Calculated properties

We ran PBE0-D3(BJ) on the gas-phase reaction Ru(mmp)2 → Ru(mmp) + mmp (mmp: 1-methoxy-2-methyl-2-propoxo) and found that its shortest Ru-O distance to the leaving ligand in the reactant is 1.969 Å, its longest Ru-O distance to the leaving ligand in the reactant is 2.081 Å, its total Wiberg-Mayer bond order to the leaving ligand is 0.94, its Bader charge on the leaving ligand in the reactant is -0.56 e and its electronic dissociation energy to unrelaxed fragments is 484 kJ/mol.